Computed values

* Al1 Na1 Ni2 O6 (P1, no. 1): r²SCAN+U+rVV10 bulk modulus 72 GPa
* Cs6Tl2YTe4F23 (P2/m): r²SCAN+rVV10 volume 22.3 Å³/atom
* Ge1 Mg1 Nd2 O6 (P21/c, no. 14): hybrid DFT (HSE06) (remark: 4f levels left out) theoretical band gap 6.60 eV
* Ge2 Sn1 (I41/amd, no. 141): DFT (r2SCAN) energy of formation 0.05 eV/atom
* Sr3BeO4 (R-3c), (0001) surface: DFT (r2SCAN) surface energy 0.86 J/m2
* chalcopyrite silver aluminum ditelluride: DFT (r2SCAN) net moment 0.00 μB/atom
* Al3 B1 Ca1 O7 (C2, no. 5): hybrid DFT (HSE06) theoretical band gap 5.97 eV
* Ca2ScO3 (Immm): DFT (r2SCAN) shear modulus 96 GPa, Young's modulus 234 GPa